First-principles data

Hg₃Cd₄S₆Se (R3m), neutral mercury vacancy (next to 1 S and 3 Se), 42-atom cell, μi = μi(pure element) by DFT (LDA) (remark: doubtful: it includes the strain energy of another functional's geometry) → formation energy 2.52 eV
SnZn₃CdO₆ (R3m), neutral tin-on-zinc antisite (site 2 of 3), 33-atom cell, μi = μi(pure element) by DFT-HSE06 (remark: doubtful: it includes the strain energy of another functional's geometry) → formation energy 0.15 eV
SiP₂O₇ (P2₁/c), neutral oxygen vacancy (site 2 of 4), 40-atom cell, μi = μi(pure element) by r2SCAN+D3(BJ)-ATM → formation energy 4.83 eV
Al₃Au₄La₂Si (P4̄m2), neutral silicon-on-gold antisite (site 1 of 3), 30-atom cell, μi = μi(pure element) by DFT-r2SCAN → formation energy 0.56 eV
LaPd3S4 (Pm-3n), neutral La vacancy, 32-atom cell, from the pure elements by SevenNet-l3i5 (machine-learned potential) → formation energy 6.50 eV
Si₉C (I4̄), neutral silicon vacancy (site 1 of 3), Si-rich limit, 30-atom supercell by LAK (remark: doubtful: it includes the strain energy of another functional's geometry) → formation energy 3.91 eV
BaCaIrGa (R3m), neutral Ga-on-Ir antisite, 28-atom cell, from the pure elements by SCAN+rVV10 (remark: doubtful: it includes the strain energy of another functional's geometry) → formation energy 0.36 eV
ordered Mg₀.₃₇₅Cd₀.₆₂₅Se (Pm), neutral selenium vacancy (site 2 of 6), 32-atom cell, μi = μi(pure element) by DFT-PBEsol → formation energy 2.75 eV
AlTlF₄ (C2/c), neutral fluorine vacancy (1-fold site), 24-atom cell, μi = μi(pure element) by r2SCAN+rVV10 → formation energy 6.19 eV
Al₅Ag (P3m1), neutral aluminum vacancy (site 2 of 10), Al-rich limit, 48-atom supercell by MS1 (remark: doubtful: it includes the strain energy of another functional's geometry) → formation energy 0.42 eV
In₆N₂P₃As (Cm), neutral indium vacancy (site 2 of 4), 36-atom cell, μi = μi(pure element) by OFR2 (remark: doubtful: it includes the strain energy of another functional's geometry) → formation energy 2.68 eV
CaCu2In (Pmma), neutral Ca vacancy, 32-atom cell, from the pure elements by DFT-HSE06 (remark: doubtful: it includes the strain energy of another functional's geometry) → formation energy 2.05 eV
InBi₃Te₆ (Cmc2₁), neutral bismuth vacancy (site 1 of 2), 40-atom cell, μi = μi(pure element) by DFT (LDA) (remark: doubtful: it includes the strain energy of another functional's geometry) → formation energy 1.48 eV
Zn₄Cd₂SeTe₅ (P1), neutral zinc vacancy (site 1 of 4), 24-atom cell, μi = μi(pure element) by DFT-HSE06 (remark: doubtful: it includes the strain energy of another functional's geometry) → formation energy 3.21 eV
Zn₅HgSe₃Te₃ (P3m1), neutral selenium vacancy (site 3 of 3), 36-atom cell, μi = μi(pure element) by BLYP (remark: doubtful: it includes the strain energy of another functional's geometry) → formation energy 0.68 eV
ordered Cd₀.₆₂₅Zn₀.₃₇₅Se (P3m1), neutral selenium vacancy (site 4 of 8), 48-atom cell, μi = μi(pure element) by DFT-PBEsol → formation energy 2.41 eV
Fe₂LaCaO₆ (R32), neutral iron vacancy, 40-atom cell, μi = μi(pure element) by r2SCAN+rVV10 (remark: doubtful: it includes the strain energy of another functional's geometry) → formation energy 3.92 eV
WNbTa₄P₆ (Imm2), neutral phosphorus vacancy (next to 2 Nb, 3 Ta and 1 W), 36-atom cell, μi = μi(pure element) by PET-OMat-S (machine-learned potential) → formation energy 3.97 eV
Ga₂AgSc₂ (P4/mbm), neutral hydrogen interstitial defect, 30-atom cell, μi = μi(pure element) by DFT (LDA) (remark: doubtful: it includes the strain energy of another functional's geometry) → formation energy -0.82 eV
MoTlOI4 (P1), neutral I-on-Tl antisite, 28-atom cell, from the pure elements by DFT-r2SCAN (remark: not the ground state; doubtful: it includes the strain energy of another functional's geometry) → formation energy 2.29 eV
AgPt₁₂Mg₃ (P4/mmm), neutral magnesium-on-platinum antisite (site 3 of 5), 32-atom cell, μi = μi(pure element) by optB88-vdW (remark: doubtful: it includes the strain energy of another functional's geometry) → formation energy -0.62 eV
ordered InP₀.₁₂₅As₀.₃₇₅Sb₀.₅ (Pm), neutral arsenic vacancy (site 3 of 3), 32-atom cell, μi = μi(pure element) by MACE-MPA-0+D3(BJ) (machine-learned potential) → formation energy 1.47 eV
PtRh₂MgB (P4/mmm), neutral rhodium vacancy, 30-atom cell, μi = μi(pure element) by DFT-HSE06 (remark: doubtful: it includes the strain energy of another functional's geometry) → formation energy 1.30 eV
Al₄CuCo₂Ru (P4/mmm), neutral ruthenium vacancy, 32-atom cell, μi = μi(pure element) by PET-OMat-S (machine-learned potential) → formation energy 1.94 eV
SnGe₅ (Pmm2), neutral tin vacancy, Sn-rich limit, 24-atom supercell by vdW-DF3-opt1 (remark: doubtful: it includes the strain energy of another functional's geometry) → formation energy 2.08 eV
ordered GaP₀.₂₅As₀.₅Sb₀.₂₅ (Pm), neutral antimony-on-arsenic antisite (site 1 of 2), 32-atom cell, μi = μi(pure element) by MACE-MPA-0 (machine-learned potential) → formation energy 0.57 eV
FeCa₆N₅ (P6₃/mcm), neutral copper interstitial defect, 24-atom cell, μi = μi(pure element) by DFT-r2SCAN → formation energy 1.71 eV
ZnRh₃Nb₂ (P4/mmm), neutral zinc vacancy, 24-atom cell, μi = μi(pure element) by DFT-HSE06 (remark: doubtful: it includes the strain energy of another functional's geometry) → formation energy 2.57 eV
Cr₂ZrBa₃O₉ (P3̄m1), neutral lithium interstitial defect, 30-atom cell, μi = μi(pure element) by DFT-HSE06 (remark: doubtful: it includes the strain energy of another functional's geometry) → formation energy -1.04 eV
VWS₃Se (Imm2), neutral selenium-on-tungsten antisite, 24-atom cell, μi = μi(pure element) by PET-OMat-S (machine-learned potential) (remark: doubtful: it includes the strain energy of another functional's geometry) → formation energy 5.86 eV
Zn₂Ru₂YC (P4/mmm), neutral hydrogen interstitial defect, 24-atom cell, μi = μi(pure element) by DFT (LDA) (remark: doubtful: it includes the strain energy of another functional's geometry) → formation energy -0.34 eV
Cr₄GeSe₈ (F4̄3m), neutral interstitial selenium, 26-atom cell, μi = μi(pure element) by r2SCAN+rVV10 (remark: doubtful: it includes the strain energy of another functional's geometry) → formation energy 1.76 eV